Calculated properties

At the TASK level, a near-interface N DB (backed by 2 Si) in the SiO2/Si3N4 stack (3.7 Å into the amorphous Si3N4 from interface 2) (remark: one site in one model; the glass itself may hold the carrier; the defect moves or rebonds away from this site; the same calculation in HSE06 missed its lab check) shows a transition level above valence band of amorphous Si3N4 (+2/0) of 0.06 eV.